First-principles data

When selenium disulfide (space group Pa3̄) is calculated with DFT-LDA (remark: doubtful: it includes the strain energy of another functional's geometry), the relative energy vs. the R3̄m polymorph is 206.4 meV/atom.
When Ag₃Au₂ (space group P2/m) is calculated with GGA-PBEsol, the relative energy vs. the R3̄m polymorph is -5.76 meV/atom.
We ran GGA-PBEsol on VCsCl₆ (space group F4̄3m) and found that its relative energy vs. the R3̄m polymorph is -8.02 meV/atom.
When sodium oxide (space group P6₃mc) is calculated with r²SCAN, the relative energy vs. the R3̄m polymorph is 8.35 meV/atom.
We ran MACE-MPA-0+D3(BJ) (machine-learned potential) on magnesium indium selenide (space group P4̄2m) and found that its relative energy vs. the R3̄m polymorph is 10.90 meV/atom.
We ran r²SCAN on CrFe3 (space group P-6m2) (remark: doubtful: it includes the strain energy of another functional's geometry) and found that its relative energy vs. the R3̄m polymorph is 459.0 meV/atom.
We ran PET-MAD-S 1.6 (machine-learned potential) on hcp Hf (space group P63/mmc) and found that its relative energy vs. the R3̄m polymorph is -39.21 meV/atom.
When zinc selenide (space group P6₃/mmc) is calculated with HSE06+D3(BJ) (remark: doubtful: it includes the strain energy of another functional's geometry), the relative energy vs. the R3̄m polymorph is 87.70 meV/atom.